Calculated properties

InGaSb2 in P3m1 was studied in GGA-PBEsol, where its average volume per atom equals 31.6 Å^3/atom.
O₄TaV in No. 36 (10 GPa) was studied in GGA-PBEsol, where its average volume per atom equals 11.1 Å^3/atom.
TaNb3As2P2 in Pmm2 was studied in r²SCAN, where its average volume per atom equals 16.7 Å^3/atom.
AsBiGa₂ in No. 115 (-0.75% equibiaxial strain in (110)) was studied in AM05, where its average volume per atom equals 27.5 Å^3/atom.